Relaxed structures from a DFT study of interstitial O near the interface of amorphous HfO2 on amorphous InGa3Zn2O8

They can include metastable forms and reference structures, such as a clean host or a free molecule. Learned potentials proposed many of the starting structures, and made any amorphous part.

A periodic cell (Ga30Hf40In10O161Zn20, charge -2), relaxed in r2SCAN:
261
Lattice="11 0 0 0 11 0 0 0 25.96" pbc="T T T"
O 7.691 1.872 0.087
O 5.113 3.445 0.05
O 6.157 8.426 0.201
Ga 1.614 9.373 0.341
O 4.647 0.031 0.695
O 0.897 2.038 0.698
In 9.59 2.183 0.826
Ga 1.004 4.077 0.85
O 4.325 5.906 0.754
O 3.295 8.553 0.825
O 8.016 10.412 0.922
Zn 4.372 1.997 1.01
O 0.019 8.42 1.05
O 9.792 6.182 1.183
Zn 6.696 0.819 1.384
O 1.517 5.787 1.408
O 7.04 5.502 1.569
Zn 6.818 7.478 1.805
Zn 5.413 4.383 1.913
O 1.327 10.388 1.943
Ga 4.5 9.647 2.026
In 9.672 9.811 2.019
Ga 0.267 6.877 2.248
Ga 1.271 1.247 2.3
O 10.102 0.876 2.41
O 3.094 1.802 2.404
In 3.231 6.646 2.401
O 5.799 2.359 2.531
O 8.852 3.447 2.52
Ga 8.746 5.29 2.478
O 8.453 8.146 2.506
O 0.965 3.428 2.707
O 5.095 7.889 2.829
O 5.982 10.709 2.937
O 1.607 7.836 3.152
Zn 7.401 2.751 3.549
O 4.113 4.868 3.461
Zn 2.853 3.317 3.615
Ga 1.774 9.65 3.643
O 3.592 10.055 3.612
Zn 4.423 0.957 3.667
O 10.451 5.918 3.669
O 7.943 5.888 4.131
O 1.198 0.697 4.161
Ga 0.317 4.371 4.156
O 9.999 9.661 4.219
In 10.105 0.916 4.518
In 8.838 7.78 4.482
Ga 6.84 10.464 4.503
Ga 5.244 7.834 4.696
O 8.035 0.901 4.88
O 3.392 7.037 4.904
O 6.912 8.716 4.995
O 10.338 3.062 5.067
O 1.922 4.494 5.083
O 3.641 2.021 5.15
O 6.625 3.403 5.17
Ga 3.624 5.247 5.333
Ga 7.1 5.093 5.515
O 1.623 9.39 5.546
O 5.687 6.279 5.672
O 5.856 0.244 5.907
In 1.94 1.125 6.053
Zn 10.766 9.365 6.144
Zn 5.029 2.835 6.194
Ga 2.69 8.107 6.217
O 9.699 7.768 6.382
O 10.797 0.315 6.535
O 4.524 8.648 6.47
Ga 7.492 1.115 6.717
Ga 10.488 3.316 6.866
O 4.155 4.479 6.949
Ga 4.802 10.355 7.104
O 7.885 5.186 7.218
O 3.095 0.011 7.43
O 1.074 2.521 7.37
O 10.494 5.045 7.449
Zn 5.678 7.19 7.375
O 9.074 2.249 7.542
O 6.305 2.262 7.579
Ga 9.114 6.563 7.622
O 8.32 10.702 7.733
O 2.019 7.415 7.763
Ga 9.975 0.485 8.221
O 7.393 7.611 8.238
Zn 0.935 5.861 8.297
In 7.71 3.578 8.627
O 5.807 10.398 8.62
O 0.377 9.916 8.706
Ga 4.249 4.64 8.844
Ga 7.456 9.4 8.841
O 4.575 6.632 8.9
Ga 2.2 10.329 8.914
Zn 1.82 2.632 9.051
Zn 5.499 1.48 9.188
O 3.813 2.837 9.207
O 10.204 6.925 9.196
Ga 2.877 7.37 9.475
O 6.062 4.598 9.636
O 2.392 5.452 9.626
O 3.473 9.166 9.588
O 2.021 0.763 10.016
O 9.914 1.005 10.028
Ga 10.736 8.707 9.986
O 7.204 2.037 10.058
O 8.95 9.328 10.114
In 6.351 6.643 10.185
O 8.884 4.17 10.402
O 6.439 8.828 10.492
O 1.345 7.849 10.598
O 1.117 3.143 10.75
Ga 9.578 5.879 10.656
Ga 4.875 9.868 10.693
O 4.911 0.688 10.83
Ga 8.322 0.931 11.007
Zn 0.501 0.463 11.119
In 3.379 1.98 11.24
O 8.172 6.859 11.187
Ga 1.847 4.779 11.429
Zn 7.197 3.489 11.479
O 3.558 4.023 11.699
O 10.995 5.35 11.673
Ga 7.976 8.803 11.687
O 5.082 6.707 11.85
O 0.097 9.623 11.855
In 10.252 3.164 11.988
O 7.726 10.675 12.207
O 4.508 9.363 12.405
O 8.327 2.123 12.478
Ga 4.732 5.094 12.524
Ga 1.143 8.063 12.492
O 10.965 1.315 12.786
O 2.13 6.35 12.829
O 2.813 0.936 12.936
O 6.249 4.156 12.927
Zn 5.703 8.062 13.197
O 1.302 3.747 13.299
O 10.595 7.423 13.394
O 7.605 8.236 13.378
Zn 10.388 10.434 13.453
Zn 3.469 10.226 13.663
O 9.717 4.228 13.773
Hf 0.266 5.541 13.861
Hf 7.417 0.816 14.07
Hf 1.536 1.95 14.079
O 2.1 8.644 14.071
O 4.333 5.28 14.373
Zn 8.913 7.416 14.536
O 5.723 2.043 14.66
Hf 3.182 6.953 14.721
O 8.948 10.692 14.713
Hf 5.798 4.043 14.999
O 4.92 7.977 14.97
O 0.601 10.895 15.017
O 8.448 2.15 15.3
O 6.138 10.636 15.252
O 1.682 5.671 15.369
O 3.002 2.434 15.465
O 7.386 5.082 15.531
O 10.093 5.964 15.595
O 3.335 10.582 15.552
O 0.318 2.322 15.678
Hf 9.191 4.073 15.795
Hf 9.957 0.888 16.071
Hf 4.612 1.032 16.1
O 7.934 7.883 16.15
Hf 1.55 9.513 16.172
Hf 6.166 8.891 16.433
O 2.685 7.707 16.608
O 10.998 8.124 16.673
O 5.425 3.954 16.961
Hf 1.85 3.064 17.11
O 10.99 4.172 17.06
Hf 0.713 6.241 17.09
O 10.215 10.396 17.419
O 5.475 7.216 17.54
O 5.969 1.238 17.586
O 8.463 4.284 17.666
Hf 6.883 5.669 17.75
Hf 9.151 8.517 17.708
O 9.506 1.831 17.829
O 3.528 1.94 17.86
O 4.975 9.736 17.94
O 7.543 9.764 17.861
O 2.181 10.134 17.889
O 2.192 4.878 18.033
O 1.078 1.84 18.457
Hf 3.667 8.125 18.454
O 8.266 6.876 18.642
Hf 5.306 2.902 18.776
Hf 10.098 3.646 18.882
O 10.764 5.813 18.904
O 1.629 7.581 18.999
Hf 10.021 0.385 19.213
Hf 6.397 10.971 19.206
Hf 2.681 0.579 19.303
O 6.073 4.832 19.331
O 10.086 8.554 19.534
O 3.793 6.493 19.667
O 6.942 2.17 19.777
O 4.651 0.972 19.952
Hf 1.735 5.671 19.962
O 3.254 9.47 20.088
O 0.746 10.842 20.133
O 8.326 10.825 20.14
O 8.852 4.541 20.163
O 9.947 2.066 20.315
O 4.218 3.494 20.403
O 0.705 3.945 20.372
Hf 9.44 6.503 20.45
Hf 0.924 8.84 20.524
O 6.103 9.734 20.878
O 2.393 1.708 21.055
Hf 4.684 5.378 21.19
Hf 7.638 3.341 21.259
O 0.368 6.875 21.273
O 7.996 7.633 21.287
Hf 0.53 2.239 21.567
O 2.607 5.688 21.793
Hf 8.05 9.571 21.779
O 6.573 4.936 21.892
Hf 4.338 9.088 21.873
Hf 4.233 2.067 21.99
O 5.196 7.206 22.03
O 10.173 9.405 22.033
O 2.209 8.57 22.148
O 9.066 5.627 22.373
O 4.269 0.012 22.498
O 6.304 2.168 22.48
O 9.001 2.678 22.628
O 0.718 0.697 22.933
O 4.247 4.002 22.878
Hf 7.222 6.58 22.975
Hf 1.605 6.91 23.126
O 0.51 3.283 23.273
O 7.064 8.623 23.394
O 8.458 10.914 23.4
Hf 9.765 4.373 23.837
Hf 10.557 10.276 23.831
O 3.335 1.812 23.983
Hf 7.595 1.788 24.024
O 4.195 9.003 24.047
O 0.084 6.028 24.146
O 7.887 3.835 24.431
O 3.042 6.384 24.401
O 5.735 5.991 24.493
O 6.158 0.288 24.564
O 0.777 8.563 24.563
Hf 4.077 10.971 24.561
Hf 1.284 1.843 24.675
O 8.421 6.418 24.722
Hf 3.939 4.484 24.774
O 9.279 9.035 24.991
O 10.349 0.908 25.062
Hf 7.358 9.721 25.119
O 2.095 10.869 25.231
O 2.218 3.739 25.413
Hf 10.113 7.262 25.43
Hf 4.543 7.447 25.353
Zn 7.128 5.058 25.661
O 10.386 3.899 25.785

A periodic cell (Ga30Hf40In10O161Zn20, charge +2), relaxed in r2SCAN:
261
Lattice="11 0 0 0 11 0 0 0 25.96" pbc="T T T"
O 6.257 8.402 0.032
Ga 0.877 4.822 0.194
O 0.64 1.317 0.394
Ga 1.806 9.365 0.545
O 4.218 10.929 0.638
Zn 4.625 1.835 0.767
O 4.517 5.776 0.803
O 0.417 8.151 0.878
O 3.414 8.435 0.919
O 10.285 5.835 0.955
In 9.741 2.399 1.085
O 7.77 9.853 1.324
O 6.426 2.373 1.597
Zn 7.382 0.665 1.697
O 1.821 5.524 1.682
O 7.215 5.881 1.678
Zn 7.105 7.949 1.765
In 9.882 9.732 1.81
O 1.119 10.387 1.964
Ga 1.443 1.305 2.127
O 3.21 2.049 2.147
Ga 4.502 9.759 2.083
Zn 5.676 4.883 2.247
Ga 0.488 6.78 2.272
O 0.619 3.032 2.394
O 9.025 7.733 2.376
O 9.352 0.803 2.461
O 8.91 3.711 2.531
Ga 8.913 5.605 2.531
In 3.419 6.807 2.494
Zn 2.633 3.852 2.716
O 6.089 2.981 2.823
O 5.844 0.073 2.944
O 5.231 8.075 2.87
O 1.687 7.871 3.167
O 4.173 4.949 3.45
O 3.415 10.188 3.512
O 10.589 5.795 3.576
Zn 4.127 1.063 3.678
Ga 1.564 9.68 3.747
Ga 0.162 4.064 3.889
Zn 7.949 2.918 3.969
O 10.331 9.607 3.973
O 1.2 0.778 4.073
O 8.152 6.014 4.298
In 10.122 0.717 4.508
In 9.057 7.927 4.512
Ga 6.768 10.667 4.479
O 1.873 4.237 4.607
Ga 5.448 7.912 4.73
O 7.109 8.899 4.697
O 8.059 0.987 4.942
O 3.431 6.922 4.919
O 10.129 2.987 5.001
Ga 3.4 5.081 5.23
O 3.72 1.989 5.257
O 6.747 3.515 5.314
Ga 7.213 5.231 5.628
O 1.645 9.368 5.609
O 5.867 6.448 5.728
O 5.895 0.27 5.978
In 1.94 1.26 6.016
Zn 5.067 2.92 6.2
Ga 2.763 8.065 6.166
O 4.587 8.723 6.355
O 9.748 7.908 6.463
O 10.817 0.332 6.555
Zn 0.03 9.319 6.692
Ga 7.468 1.152 6.785
Ga 10.423 3.405 6.789
O 4.062 4.53 6.87
Ga 4.758 10.417 7.118
O 1.043 2.663 7.288
O 7.931 5.237 7.344
O 10.532 5.152 7.281
O 3.049 0.047 7.406
Zn 5.649 7.256 7.431
O 6.28 2.316 7.631
O 9.066 2.323 7.564
Ga 9.124 6.648 7.652
O 2.023 7.456 7.729
O 8.307 10.771 7.777
Ga 9.93 0.625 8.209
O 7.403 7.683 8.218
Zn 0.931 5.879 8.268
O 5.768 10.447 8.645
In 7.683 3.621 8.698
O 0.392 9.832 8.66
Ga 4.19 4.669 8.809
O 4.545 6.67 8.897
Ga 7.454 9.441 8.855
Ga 2.199 10.347 8.897
Zn 1.754 2.651 9.004
Zn 5.45 1.558 9.219
O 3.769 2.848 9.155
O 10.212 6.906 9.224
Ga 2.851 7.399 9.459
O 5.994 4.626 9.608
O 2.376 5.461 9.584
O 3.465 9.191 9.576
O 1.938 0.783 9.967
O 9.911 1.022 10.034
Ga 10.728 8.697 10.018
O 7.164 2.043 10.103
O 8.952 9.344 10.117
In 6.324 6.648 10.191
O 8.86 4.159 10.453
O 6.432 8.838 10.476
O 1.35 7.84 10.604
Ga 4.883 9.904 10.641
Ga 9.56 5.87 10.689
O 4.83 0.732 10.809
O 1.164 3.146 10.757
Ga 8.316 0.923 11.017
Zn 0.486 0.433 11.142
In 3.271 2.021 11.227
O 8.152 6.868 11.182
Ga 1.854 4.823 11.409
Zn 7.231 3.476 11.573
O 3.558 4.055 11.668
O 10.982 5.314 11.683
Ga 7.968 8.81 11.675
O 0.071 9.596 11.849
O 5.069 6.724 11.873
In 10.284 3.138 12.021
O 7.702 10.67 12.21
O 4.571 9.436 12.391
O 8.346 2.098 12.498
Ga 4.737 5.09 12.532
Ga 1.132 8.038 12.495
O 10.969 1.28 12.81
O 2.107 6.318 12.816
O 2.799 0.923 12.925
O 6.244 4.159 12.976
Zn 5.697 8.08 13.18
O 1.279 3.701 13.333
O 10.584 7.399 13.399
O 7.599 8.24 13.372
Zn 10.357 10.403 13.464
Zn 3.448 10.219 13.638
O 9.701 4.191 13.802
Hf 0.249 5.508 13.872
O 2.118 8.625 14.037
Hf 7.402 0.799 14.09
Hf 1.546 1.918 14.114
O 4.295 5.246 14.373
Zn 8.938 7.453 14.545
O 5.716 2.023 14.69
Hf 3.174 6.923 14.707
O 8.911 10.661 14.732
O 4.919 7.954 14.944
Hf 5.735 4.014 15.041
O 0.531 10.797 15.037
O 8.454 2.125 15.331
O 6.114 10.609 15.261
O 1.659 5.667 15.363
O 3.018 2.431 15.495
O 3.293 10.569 15.53
O 7.325 5.059 15.593
O 10.068 5.944 15.609
O 0.381 2.188 15.763
Hf 9.128 4.077 15.803
Hf 9.928 0.838 16.105
Hf 4.592 0.987 16.103
O 7.949 7.879 16.147
Hf 1.551 9.46 16.154
Hf 6.163 8.858 16.42
O 2.697 7.678 16.589
O 10.986 8.101 16.694
O 5.399 3.929 17.021
O 10.954 4.116 17.053
Hf 0.681 6.2 17.079
Hf 1.82 2.982 17.151
O 5.466 7.171 17.525
O 10.127 10.372 17.496
O 5.938 1.191 17.604
O 8.433 4.259 17.716
Hf 9.133 8.484 17.736
Hf 6.847 5.619 17.79
O 9.505 1.822 17.88
O 3.485 1.861 17.888
O 4.94 9.697 17.924
O 7.491 9.694 17.886
O 2.138 10.087 17.894
O 2.183 4.815 18.013
Hf 3.681 8.069 18.419
O 1.029 1.778 18.569
O 8.234 6.836 18.674
Hf 5.271 2.828 18.787
Hf 10.048 3.635 18.892
O 10.75 5.749 18.906
O 1.651 7.491 18.974
Hf 10.064 0.409 19.247
Hf 6.398 10.92 19.203
Hf 2.658 0.489 19.313
O 6.065 4.761 19.411
O 10.133 8.418 19.541
O 3.842 6.456 19.675
O 6.908 2.077 19.787
Hf 1.78 5.6 19.915
O 4.617 0.913 19.992
O 3.246 9.397 20.083
O 8.353 10.784 20.109
O 0.763 10.772 20.18
O 0.72 3.889 20.331
O 8.845 4.514 20.26
O 4.177 3.421 20.419
Hf 9.463 6.483 20.437
O 9.835 2.073 20.463
Hf 0.968 8.752 20.498
O 6.131 9.713 20.915
O 2.349 1.585 21.138
Hf 4.756 5.301 21.146
Hf 7.628 3.222 21.267
O 0.412 6.769 21.269
O 8.045 7.652 21.316
Hf 0.543 2.276 21.526
O 2.675 5.569 21.741
Hf 4.366 9.001 21.838
Hf 8.09 9.603 21.782
O 10.253 9.438 21.929
Hf 4.207 1.969 21.964
O 6.64 4.862 21.984
O 5.302 7.142 22.018
O 2.281 8.412 22.143
O 6.225 2.103 22.495
O 9.141 5.687 22.482
O 4.215 10.92 22.499
O 8.702 2.773 22.937
O 4.227 3.935 22.883
Hf 7.235 6.638 22.935
O 0.473 3.455 23.134
Hf 1.628 6.74 23.063
O 0.406 0.917 23.234
O 7.188 8.675 23.485
O 8.632 10.758 23.457
Hf 10.65 10.123 23.723
Hf 9.661 4.339 23.867
O 3.162 1.676 24.025
O 0.337 8.175 23.968
O 4.269 8.872 24.002
Hf 7.121 2.132 24.363
O 3.096 6.33 24.421
O 0.317 5.763 24.52
O 5.78 5.929 24.494
Hf 3.898 10.803 24.514
O 6.048 0.279 24.701
Hf 1.267 2.148 24.659
Hf 4.127 4.472 24.744
O 8.46 6.547 24.747
O 1.889 10.266 24.926
O 8.041 3.849 25.076
Hf 7.497 9.916 25.103
O 5.409 2.977 25.321
Hf 10.182 7.322 25.373
Hf 4.62 7.431 25.371
O 10.675 3.476 25.539
O 2.34 3.792 25.486
O 9.575 9.38 25.451
Zn 7.2 5.401 25.793
O 8.228 1.162 25.87

A periodic cell (Ga30Hf40In10O161Zn20, charge +2), relaxed in r2SCAN:
261
Lattice="11 0 0 0 11 0 0 0 25.96" pbc="T T T"
O 6.265 8.396 0.031
Ga 0.887 4.842 0.184
O 0.587 1.305 0.374
Ga 1.81 9.375 0.546
O 4.273 10.991 0.645
Zn 4.564 1.921 0.811
O 4.493 5.811 0.789
O 10.29 5.867 0.95
O 0.409 8.175 0.882
O 3.435 8.474 0.907
In 9.733 2.423 1.078
O 7.767 9.868 1.317
Zn 7.4 0.661 1.727
O 1.819 5.542 1.669
O 7.179 5.815 1.702
Zn 7.068 7.941 1.771
In 9.882 9.737 1.799
O 1.122 10.39 1.966
Ga 1.383 1.293 2.121
O 3.116 2.038 2.141
Ga 4.505 9.78 2.071
Zn 5.597 4.808 2.166
O 7.01 2.475 2.262
Ga 0.52 6.806 2.267
O 5.646 2.813 2.365
O 0.619 3.04 2.377
O 8.964 7.742 2.35
O 9.407 0.811 2.47
Ga 8.911 5.69 2.525
In 3.439 6.802 2.504
O 9.133 3.807 2.626
Zn 2.553 3.842 2.73
O 5.855 0.071 2.922
O 5.231 8.084 2.872
O 1.735 7.904 3.131
O 4.119 4.908 3.426
O 3.435 10.216 3.509
Zn 4.124 1.1 3.636
O 10.603 5.895 3.594
Ga 1.595 9.694 3.748
Ga 0.045 4.089 3.833
Zn 8.085 2.888 4.003
O 10.331 9.58 3.952
O 1.195 0.764 4.084
O 8.166 6.045 4.3
In 10.132 0.668 4.535
In 9.076 7.929 4.518
Ga 6.764 10.676 4.47
O 1.778 4.223 4.605
Ga 5.476 7.927 4.726
O 7.122 8.912 4.693
O 3.395 6.872 4.916
O 8.079 0.949 4.976
O 10.093 2.975 5.006
O 6.687 3.556 5.104
O 3.72 2.029 5.217
Ga 3.335 5.032 5.212
Ga 7.19 5.22 5.574
O 1.642 9.341 5.6
O 5.865 6.455 5.71
O 5.878 0.266 5.965
In 1.957 1.297 6.001
Zn 5.107 2.936 6.134
Ga 2.752 8.027 6.151
O 4.575 8.708 6.333
O 9.741 7.909 6.48
O 10.83 0.317 6.568
Zn 0.049 9.298 6.712
Ga 7.462 1.107 6.802
Ga 10.418 3.397 6.788
O 4.058 4.515 6.846
Ga 4.744 10.399 7.101
O 1.044 2.671 7.283
O 10.515 5.142 7.288
O 7.917 5.206 7.292
O 3.044 0.054 7.389
Zn 5.636 7.232 7.418
O 6.296 2.327 7.584
O 9.075 2.306 7.572
Ga 9.111 6.621 7.636
O 2.004 7.454 7.726
O 8.313 10.746 7.79
Ga 9.935 0.612 8.215
O 7.39 7.65 8.223
Zn 0.912 5.878 8.274
O 5.768 10.429 8.62
In 7.686 3.615 8.683
O 0.39 9.83 8.669
Ga 4.184 4.662 8.781
O 4.533 6.662 8.887
Ga 7.449 9.416 8.851
Ga 2.197 10.354 8.885
Zn 1.746 2.653 9.004
O 3.762 2.849 9.148
Zn 5.439 1.571 9.184
O 10.197 6.895 9.22
Ga 2.84 7.395 9.45
O 5.991 4.621 9.585
O 2.364 5.456 9.578
O 3.457 9.188 9.561
O 1.934 0.784 9.961
O 9.905 1.012 10.04
Ga 10.723 8.687 10.018
O 7.155 2.039 10.086
O 8.947 9.327 10.117
In 6.318 6.639 10.182
O 8.852 4.157 10.446
O 6.425 8.833 10.471
O 1.343 7.832 10.602
Ga 4.877 9.902 10.624
Ga 9.55 5.867 10.688
O 4.825 0.728 10.778
O 1.154 3.144 10.756
Ga 8.302 0.922 11.009
Zn 0.484 0.432 11.14
In 3.275 2.018 11.217
O 8.14 6.86 11.19
Ga 1.846 4.821 11.402
Zn 7.218 3.473 11.557
O 3.55 4.052 11.666
O 10.975 5.312 11.683
Ga 7.962 8.807 11.672
O 0.072 9.595 11.85
O 5.064 6.722 11.865
In 10.275 3.136 12.02
O 7.696 10.668 12.207
O 4.56 9.435 12.378
O 8.336 2.097 12.492
Ga 4.728 5.088 12.528
Ga 1.129 8.039 12.494
O 10.97 1.282 12.81
O 2.103 6.32 12.816
O 2.805 0.928 12.923
O 6.237 4.155 12.967
Zn 5.687 8.079 13.169
O 1.279 3.703 13.333
O 10.58 7.399 13.399
O 7.589 8.24 13.371
Zn 10.359 10.405 13.462
Zn 3.45 10.223 13.633
O 9.7 4.19 13.804
Hf 0.248 5.508 13.87
O 2.117 8.628 14.036
Hf 7.403 0.804 14.087
Hf 1.547 1.921 14.112
O 4.295 5.252 14.371
Zn 8.937 7.456 14.544
O 5.717 2.027 14.692
Hf 3.172 6.927 14.706
O 8.912 10.665 14.729
O 4.918 7.96 14.938
Hf 5.737 4.02 15.037
O 0.531 10.802 15.038
O 8.454 2.128 15.33
O 6.113 10.615 15.258
O 1.658 5.671 15.363
O 3.018 2.433 15.496
O 3.294 10.574 15.525
O 7.328 5.063 15.588
O 10.069 5.947 15.609
O 0.381 2.194 15.762
Hf 9.13 4.079 15.805
Hf 9.928 0.842 16.103
Hf 4.593 0.992 16.106
O 7.951 7.885 16.145
Hf 1.553 9.465 16.154
Hf 6.164 8.864 16.416
O 2.698 7.684 16.589
O 10.986 8.107 16.694
O 5.401 3.937 17.019
O 10.954 4.121 17.055
Hf 0.68 6.205 17.077
Hf 1.82 2.988 17.152
O 5.468 7.181 17.523
O 10.127 10.379 17.496
O 5.943 1.202 17.605
O 8.433 4.267 17.717
Hf 9.134 8.492 17.737
Hf 6.848 5.627 17.788
O 9.507 1.83 17.879
O 3.488 1.87 17.891
O 4.94 9.709 17.919
O 7.491 9.7 17.885
O 2.14 10.098 17.892
O 2.183 4.822 18.013
Hf 3.682 8.079 18.42
O 1.03 1.786 18.572
O 8.235 6.845 18.674
Hf 5.274 2.839 18.788
Hf 10.047 3.643 18.894
O 10.75 5.758 18.907
O 1.652 7.503 18.975
Hf 10.068 0.419 19.247
Hf 6.401 10.929 19.203
Hf 2.663 0.497 19.315
O 6.063 4.773 19.407
O 10.133 8.428 19.543
O 3.844 6.466 19.672
O 6.909 2.087 19.797
Hf 1.78 5.611 19.914
O 4.622 0.923 19.993
O 3.25 9.412 20.083
O 8.357 10.793 20.109
O 0.766 10.782 20.183
O 0.719 3.9 20.332
O 8.845 4.522 20.264
O 4.182 3.431 20.421
Hf 9.464 6.492 20.437
O 9.837 2.081 20.467
Hf 0.969 8.762 20.499
O 6.135 9.725 20.918
O 2.355 1.596 21.14
Hf 4.754 5.313 21.146
Hf 7.63 3.23 21.278
O 0.411 6.781 21.271
O 8.048 7.663 21.318
Hf 0.549 2.285 21.524
O 2.672 5.577 21.738
Hf 4.368 9.019 21.842
Hf 8.094 9.614 21.784
O 10.256 9.446 21.933
Hf 4.213 1.983 21.968
O 6.641 4.874 21.981
O 5.3 7.155 22.023
O 2.285 8.424 22.14
O 6.227 2.123 22.515
O 9.141 5.695 22.486
O 4.22 10.939 22.507
O 4.238 3.942 22.89
Hf 7.234 6.647 22.934
O 8.7 2.785 22.952
O 0.477 3.458 23.139
Hf 1.635 6.75 23.058
O 0.421 0.923 23.231
O 7.185 8.684 23.482
O 8.64 10.766 23.465
Hf 10.656 10.136 23.724
Hf 9.669 4.348 23.869
O 3.181 1.699 24.044
O 0.357 8.196 23.98
O 4.27 8.893 24.003
Hf 7.115 2.152 24.389
O 3.106 6.327 24.41
O 0.321 5.778 24.512
O 5.787 5.93 24.495
Hf 3.919 10.827 24.528
O 6.071 0.289 24.688
Hf 1.268 2.152 24.665
Hf 4.14 4.469 24.745
O 8.458 6.564 24.748
O 1.913 10.298 24.943
O 8.067 3.859 25.105
Hf 7.498 9.915 25.1
O 5.452 3.001 25.416
Hf 10.183 7.335 25.37
Hf 4.617 7.439 25.36
O 10.69 3.495 25.542
O 2.349 3.797 25.49
O 9.574 9.391 25.451
Zn 7.208 5.418 25.798
O 8.209 1.202 25.917
